{"compound": "monoclinic erbium nickel indium germanide (Er₄Ni₂InGe₄)", "space_group": "C2/m, monoclinic", "method": "r²SCAN", "interband contribution to ε2 at 3 eV": 15, "interband contribution to ε2 at 5 eV": 9.4}
{"compound": "hexagonal Mg₃IrPd₂In₃ intermetallic", "space_group": "P6̄2m, hexagonal", "method": "r²SCAN", "average Mg Bader charge [e]": 1.58, "average Ir Bader charge [e]": -1.69, "average Pd Bader charge [e]": -1.56, "average In Bader charge [e]": 0.03}
{"compound": "monoclinic BF₅Ni", "space_group": "C2/c, monoclinic", "method": "HSE06", "calculated smallest valence-to-conduction band separation at the same k-point [eV]": 5.81}
{"compound": "trigonal Zr₂Rh₃Cd intermetallic", "space_group": "P3̄m1, trigonal", "method": "r²SCAN", "worst-axis resistivity scaling figure of merit ρ0 × λ [×10⁻¹⁶ Ω m²]": 14.6}
{"compound": "tetragonal barium nickel silicide (BaNi₂Si₂)", "space_group": "P4/nmm, tetragonal", "method": "r²SCAN", "average Bader volume of Ba [Å³]": 25.9, "average Bader volume of Ni [Å³]": 17.1, "average Bader volume of Si [Å³]": 17.9}
{"compound": "Na2SrPaS4", "space_group": "I-4m2", "method": "r2SCAN+rVV10 shifted to the HSE06 gap", "calculated E_onset − Eg [eV]": 0.33, "optical absorption edge at 10 μm⁻¹ (direct transitions only) [eV]": 4.51, "absorption coefficient at 589 nm from direct transitions [per μm]": 0.15, "maximum theoretical PV efficiency for a 0.5-micrometer-thick absorber (direct absorption only) [%]": 10.1}
{"compound": "CeZr7O16", "space_group": "P1", "method": "HSE06", "calculated electronic band gap Eg with SOC included [eV]": 3.74}
{"compound": "orthorhombic Ag₂Se₄Te", "space_group": "Pbam, orthorhombic", "method": "r2SCAN+rVV10", "interband contribution to ε2 at 3 eV": 13, "interband contribution to ε2 at 5 eV": 4.9}
{"compound": "NiGa2SnO6", "space_group": "R3", "method": "r2SCAN+U", "average Ni Bader charge [e]": 1.35, "average Ga Bader charge [e]": 1.99, "average Sn Bader charge [e]": 2.54, "average O Bader charge [e]": -1.31}
{"compound": "H-type La₂O₇Si₂", "method": "r²SCAN", "C24 [GPa]": 2.2, "C25 [GPa]": 4.7, "C26 [GPa]": -1.4, "C34 [GPa]": -14.5, "C35 [GPa]": 7.4, "C36 [GPa]": 3.8}
{"compound": "Cs2RbCoH6", "space_group": "Fm-3m", "method": "r²SCAN", "electron effective mass m* [m₀]": 1.00}
{"compound": "monoclinic C₃₆H₃₈N₄O₂", "space_group": "C2, monoclinic", "method": "r2SCAN+rVV10", "formation enthalpy [eV/atom]": -0.09}
{"compound": "orthorhombic tungsten manganese boride (WMn₂B₄)", "space_group": "Immm, orthorhombic", "method": "r²SCAN", "main component Vzz of the EFG tensor at W [×10²¹ V/m²]": 9.64, "ηQ(W)": 0.14, "main component Vzz of the EFG tensor at Mn [×10²¹ V/m²]": -1.65, "ηQ(Mn)": 0.28, "size of the Mn NMR quadrupolar coupling CQ [MHz]": 13.2, "maximum manganese nuclear quadrupole resonance (NQR) frequency [MHz]": 3.89}
{"compound": "Ca2Ni4Ge3P", "space_group": "P-4m2", "method": "r²SCAN", "average Ca Bader charge [e]": 1.40, "average Ni Bader charge [e]": -0.32, "average Ge Bader charge [e]": -0.28, "average P Bader charge [e]": -0.66}
{"compound": "tetragonal LiAcMgPt₂ intermetallic", "space_group": "I4̄m2, tetragonal", "method": "r²SCAN", "distance between the nearest lithium and platinum atoms [angstrom]": 2.69, "distance between the nearest magnesium and platinum atoms [angstrom]": 2.69, "distance between the nearest actinium and platinum atoms [angstrom]": 3.22}
{"compound": "triclinic C₁₈H₂₀N₂Se₂", "space_group": "P1̄, triclinic", "method": "HSE06", "calculated smallest valence-to-conduction band separation at the same k-point [eV]": 3.08, "calculated electronic band gap Eg with SOC included [eV]": 3.06}
{"compound": "tetragonal Ge₃PPt₄Sr₂", "space_group": "P4̄m2, tetragonal", "method": "r²SCAN", "DOS at the Fermi level [per eV per atom]": 0.44}
{"compound": "orthorhombic NbW₂Mo₃ intermetallic", "space_group": "Cmmm, orthorhombic", "method": "r²SCAN", "modulus of rigidity (G) [GPa]": 125, "modulus of elasticity [GPa]": 324, "Poisson's ratio (μ)": 0.30, "theoretical density [g/cc]": 12.9, "bulk modulus B [GPa]": 271, "universal elastic anisotropy index": 0.20}
{"compound": "rhombohedral barium manganese americium sulfide (Ba₃MnAmS₆)", "space_group": "R3̄c, rhombohedral", "method": "r2SCAN+rVV10", "μ_Mn [μB]": 3.81, "μ_Am [μB]": 5.86, "μ_S [μB]": -0.06}
{"compound": "monoclinic Ni₂IrZn intermetallic", "space_group": "Cm, monoclinic", "method": "r²SCAN", "formation enthalpy [eV/atom]": -0.10}
{"compound": "Na5Zr2F13", "space_group": "C2/m", "method": "r²SCAN", "electron effective mass m* [m₀]": 5.50}
{"compound": "cubic copper iron selenide (Cu₃FeSe₄)", "space_group": "P4̄3m, cubic", "method": "r²SCAN", "magnetization M [μ_B/atom]": 0.38}
{"compound": "monoclinic sodium copper indium bromide (NaCuInBr₆)", "space_group": "C2, monoclinic", "method": "r2SCAN+rVV10", "distance between the nearest copper and bromine atoms [angstrom]": 2.43, "distance between the nearest indium and bromine atoms [angstrom]": 2.64, "distance between the nearest sodium and bromine atoms [angstrom]": 2.92}
{"compound": "orthorhombic yttrium niobium oxide (Y₃NbO₇)", "space_group": "C222₁, orthorhombic", "method": "r²SCAN", "ratio of bulk to shear moduli (K/G)": 1.76, "speed of sound (longitudinal) [km s⁻¹]": 6.93, "transverse elastic wave velocity vt [km s⁻¹]": 3.94, "Debye sound velocity vD [km s⁻¹]": 4.38, "TD [K]": 550, "minimum lattice contribution to the thermal conductivity [W/(m·K)]": 1.5}